With a mean-field microkinetic model on rev-vdW-DF2 (worse than guessing on published processes), we obtain for thermal (plasma-free) ALD of Rh on Rh(111), Rh(acac)(CO)$_2$ + H$_2$ chemistry (doses: 10 Pa for 2 s then 100 Pa for 10 s, with 5 s purges, acac: acetylacetonate) (remark: this model missed its lab check; the model has no sink for the precursor's carbon, so any that stays limits growth; unlimited, CVD-like growth from an endless supply of gas, with solid C favoured) a net areal density of Rh atoms added per cycle at 300 °C of 6.0 atoms/nm² and a net areal density of Rh atoms added per cycle at 400 °C of 51 atoms/nm².